With PBEsol, we obtain for a (0001)-oriented surface of InGaO3 (R-3, No. 148) (d_slab = 18.8 Å) an ionization potential (IP) of 6.24 eV.